Calculated properties

According to r²SCAN, wurtzite-structure CdSe (P6₃mc) with an Cl concentration of 1.1×10²¹ cm⁻³, i.e. 6.25% of the Se replaced (periodically repeated neutral impurity, at the pure host's r2SCAN+rVV10 lattice constants, SOC not included) (remark: not checked against measurements) has a doping-induced valence band edge shift (aligned at the host cores) of -0.056 eV, an unfolded weight at the valence band edge E_v of 86 %, a chlorine character of the valence band edge of 0.3 %, an E_C(doped) − E_C(undoped) with the host cores aligned of -0.157 eV, a spectral weight retained by the conduction band edge of 98 % and a Cl-projected weight of the conduction-band edge of 2.2 %.

At the HSE06 on r2SCAN geometries level, Zr_Ti-doped TiO2 anatase (I41/amd) at 6.25% Ti-site occupancy (1.8×10^21 cm^-3) (neutral dopants in a periodic supercell, undoped r2SCAN lattice parameters, without SOC) (remark: not checked against measurements) shows a doping-induced valence band edge shift (aligned at the host cores) of -0.031 eV, an unfolded weight at the valence band edge E_v of 98 %, a zirconium character of the valence band edge of 0.2 %, an E_C(doped) − E_C(undoped) with the host cores aligned of 0.027 eV, a spectral weight retained by the conduction band edge of 94 % and a Zr-projected weight of the conduction-band edge of 1.0 %.

According to LAK on r2SCAN geometries, BAs (F-43m) at 6.25% Sn occupancy of the B site (2.3×10²¹ Sn atoms per cm³) (neutral dopants in a periodic supercell, undoped r2SCAN lattice parameters, without SOC) (remark: not checked against measurements) has a doping-induced valence band edge shift (aligned at the host cores) of 0.042 eV, an unfolded weight at the valence band edge E_v of 91 %, a tin character of the valence band edge of 6.8 %, an E_C(doped) − E_C(undoped) with the host cores aligned of -0.211 eV, a spectral weight retained by the conduction band edge of 91 % and a Sn-projected weight of the conduction-band edge of 10 %.

According to LAK on r2SCAN geometries, oxygen-doped AlP (F-43m) with a dopant concentration of 7.6×10²⁰ atoms/cm³ (3.12% of the phosphorus replaced) (regular array of uncharged dopant atoms, r2SCAN-optimized cell of the undoped host, site point group 3m, spin-orbit effects omitted) (remark: not checked against measurements) has a doping-induced valence band edge shift (aligned at the host cores) of -0.022 eV, an unfolded weight at the valence band edge E_v of 91 %, an oxygen character of the valence band edge of 0.5 %, an E_v(minority spin) − E_v(majority spin) of 0.010 eV, an E_C(doped) − E_C(undoped) with the host cores aligned of 0.020 eV and a spectral weight retained by the conduction band edge of 85 %.

At the r²SCAN level, ZnTe (F-43m) with As on 1.56% of the Te sites (2.8×10²⁰ cm⁻³) (periodic array of neutral dopants, at the undoped r2SCAN+rVV10 lattice, no spin-orbit coupling) (remark: not checked against measurements) shows a doping-induced valence band edge shift (aligned at the host cores) of 0.048 eV, an unfolded weight at the valence band edge E_v of 95 %, an arsenic character of the valence band edge of 3.1 %, an E_C(doped) − E_C(undoped) with the host cores aligned of 0.009 eV, a spectral weight retained by the conduction band edge of 100 % and an As-projected weight of the conduction-band edge of 0.8 %.

At the HSE06 on r2SCAN geometries level, InN (P63mc) with Te on 2.78% of the N sites (8.9×10²⁰ cm⁻³) (periodic array of neutral dopants, at the undoped r2SCAN lattice, no spin-orbit coupling) (remark: not checked against measurements) shows a doping-induced valence band edge shift (aligned at the host cores) of 0.023 eV, an unfolded weight at the valence band edge E_v of 88 %, a tellurium character of the valence band edge of 8.7 %, an E_C(doped) − E_C(undoped) with the host cores aligned of -0.074 eV, a spectral weight retained by the conduction band edge of 96 % and a Te-projected weight of the conduction-band edge of 1.1 %.

According to HSE06 on r2SCAN geometries, InAlP2 (space group P-4m2) in which Zn replaces 6.25% of the In atoms (6.8×10²⁰ cm⁻³) (ordered alloy, periodically repeated neutral dopants, lattice constants fixed at the undoped r2SCAN values, no SOC) (remark: not checked against measurements) has a doping-induced valence band edge shift (aligned at the host cores) of 0.106 eV, an unfolded weight at the valence band edge E_v of 98 %, a zinc character of the valence band edge of 1.8 %, an E_C(doped) − E_C(undoped) with the host cores aligned of 0.067 eV, a spectral weight retained by the conduction band edge of 100 % and a Zn-projected weight of the conduction-band edge of 1.1 %.

According to HSE06 on r2SCAN geometries, substitutional Ge_(1−x)Ti_x (Fd-3m, x = 3.12%, [Ti] = 1.4×10²¹ cm⁻³) (periodically doped with neutral impurities, r2SCAN cell parameters from before doping, excluding SOC, CB edge read at the L point) (remark: not checked against measurements) has a doping-induced valence band edge shift (aligned at the host cores) of -0.295 eV, an unfolded weight at the valence band edge E_v of 79 %, a titanium character of the valence band edge of 14 %, an E_C(doped) − E_C(undoped) with the host cores aligned of 0.102 eV, a spectral weight retained by the conduction band edge of 76 % and a Ti-projected weight of the conduction-band edge of 2.4 %.